DFT results

* ZrTa<sub>3</sub>C<sub>4</sub> (I4/mmm): r²SCAN intensity reflection coefficient at 450 nm 25 %, intensity reflection coefficient at 550 nm 38 %, intensity reflection coefficient at 633 nm 59 %, intensity reflection coefficient at 650 nm 63 %
* YPd<sub>3</sub>Cu<sub>8</sub> (P3m1): r²SCAN intensity reflection coefficient at 450 nm 53 %, intensity reflection coefficient at 550 nm 60 %, intensity reflection coefficient at 633 nm 64 %, intensity reflection coefficient at 650 nm 64 %